DFT results

## Cs2Sc2As2O (space group I4/mmm)
SevenNet-0 (machine-learned potential) results
remark: doubtful: it includes the strain energy of another functional's geometry
enthalpy of formation: -1.5 eV per atom

## Hf3Nb2N5 (space group C2/m)
PBEsol results
enthalpy of formation: -1.7 eV per atom

## LaPdCuZn (space group R3m)
vdW-DF3-opt2 results
remark: doubtful: it includes the strain energy of another functional's geometry
enthalpy of formation: -0.5 eV per atom

## MnTiVO4 (space group Cm)
r²SCAN results
remark: not the ground state; doubtful: it includes the strain energy of another functional's geometry
enthalpy of formation: -2.6 eV per atom